Simulation summary

cubic In2SiF6 in Fm-3m, #225 by r²SCAN+rVV10 => rigidity modulus 3 GPa, E 10 GPa